crystal, symmetry, system, experiment, method, remark, ω_max(Γ) [cm-1]
ordered Sr0.5Ca0.5HfO3, "P4/mmm, #123", -, -, SevenNet-0 (machine-learned potential), without LO-TO splitting, 798
ZrSn3S7Te, R3m, -, -, SevenNet-0 (machine-learned potential), without LO-TO splitting, 297
WS2, -, ultrathin sheet, -, SevenNet-0 (machine-learned potential), without LO-TO splitting, 405
In2Ga3YN6, "P3m1, #156", -, -, PET-OMAD-S (machine-learned potential), without LO-TO splitting, 703
MnFe3Pt4, "I4/mmm, #139", -, -, PET-OMat-S (machine-learned potential), not the ground state; without LO-TO splitting, 239
rutile-type ZrO2, P42/mnm, -, "ZrO2 (monoclinic, P21/c): highest zone-centre phonon = 757 cm⁻¹ (highest Raman-active mode, Raman spectroscopy)", PBEsol, without LO-TO splitting, 768
ZrS2, -, "ultrathin sheet, -1.5% uniaxial strain along a shortest lattice vector", -, GFN1-xTB (tight binding), without LO-TO splitting, 288
TiGe3O8, "Immm, #71", -, -, PBE, without LO-TO splitting, 795
ZrPtSi, "F-43m, #216", "-1.5% biaxial strain in the (001) plane, other dimensions held", -, PBE, without LO-TO splitting, 276
Cu3Au-type PaIr3, -, -, -, optB86b-vdW, without LO-TO splitting, 171
TlAuBi2, "P4/mmm, #123", -, -, SevenNet-0 (machine-learned potential), doubtful: it relaxed to a cell whose proportions differ from the given one's by over 8%; without LO-TO splitting, 67
cubic ZrC, -, +3% uniaxial strain along [001], "unstrained ZrC (Fm-3m): zone-centre TO phonon = 434 cm⁻¹ (zone-centre optical mode, TO and LO not distinguished)", PET-MAD-S 1.6 (machine-learned potential), without LO-TO splitting, 413